First-principles data

amorphous HfO₂ surface bearing 6.7 OH groups per nm², reaction O-H* + MoCl5 → O-MoCl4* + HCl at a full inhibitor layer of 3-hexyne (bound by hexyne + H* → C6H11*; 2.5 per nm²), less one molecule per cell,, supercell area of 1.19 nm² by r²SCAN+rVV10 (remark: not checked against measurements; one patch of a glass that a learned potential made) => overall energy change of reaction from isolated reactants to isolated products -1.23 eV
reaction ring-C6* → chain-C6* on Si-terminated tetragonal MoSi2(112), chain-C6: a chain of bare carbon atoms, ring-C6: a ring of bare carbon atoms by RPBE//rev-vdW-DF2 (remark: not checked against measurements; a pose that displaces a surface atom is lower) => reaction energy with each species adsorbed separately -1.98 eV
C–F bond cleavage in chemisorbed CF, leaving C and F adatoms on W(110) by rev-vdW-DF2 (remark: not checked against measurements) => reaction energy with each species adsorbed separately -1.32 eV
AlN(0001) with every outermost Al atom capped, 75% by NH₂ and 25% by NH₃, reaction N-H* + HfCl4 → N-HfCl3* + HCl, supercell area of 1.00 nm² by r²SCAN+rVV10 (remark: not checked against measurements; the polar slab has an unscreened field) => reaction energy with the products still adsorbed, referenced to the separated reactants -1.25 eV, overall energy change of reaction from isolated reactants to isolated products -0.80 eV, desorption energy E_des of the gas-phase product 0.44 eV